compound, case, theory, remark, "infrared intensity (per cell, field normal to the surface) [km/mol]"
β-Si3N4(10-10) with 4.5 NH2 and 4.5 NH per nm², "band of the rock of CH3 bonded to Si (mixed with the antisymmetric Si-C stretch of CH3 bonded to Si; the 2nd highest in wavenumber of 3 such; 2 modes per cell) at the reacting site after the step N-H* + SiMe3(NMe2) → N-SiMe3* + HNMe2, 1.3 nm² cell", rev-vdW-DF2, not checked against measurements; the product may have lower forms, 5.7